First-principles data

| crystal | space group | functional | result |
|---|---|---|---|
| AuBa4O | P2_1/m | r²SCAN | stiffness matrix element C11 22.8 GPa; stiffness matrix element C12 13.2 GPa; stiffness matrix element C13 13.6 GPa; stiffness matrix element C22 24.7 GPa; stiffness matrix element C23 8.8 GPa; stiffness matrix element C33 19.6 GPa |
| PbPd2Y2 | P4/mbm | r²SCAN | stiffness matrix element C11 134 GPa; stiffness matrix element C12 66.7 GPa; stiffness matrix element C13 72.8 GPa; stiffness matrix element C33 117 GPa; stiffness matrix element C44 32.9 GPa; stiffness matrix element C66 32.9 GPa |